Simulation summary

formula, system, functional, remark, change in adsorption energy relative to the clean surface (positive = weaker binding) [eV]
N2H4 adsorbed on Mo(110) in the presence of 1.1 preadsorbed ethylbenzene molecules per nm², "1.75 nm² cell, PhEt: ethylbenzene", rev-vdW-DF2, this method missed its lab check on clean surfaces; the clean surface's cell may differ in width, 0.19
H2 adsorbed on CH3-precovered Ru(0001) with 6.9 CH3 per nm², lateral cell area: 1.02 nm², optB88-vdW//rev-vdW-DF2, the same calculation in rev-vdW-DF2 missed its lab check on clean surfaces; it may split as it lands, 0.08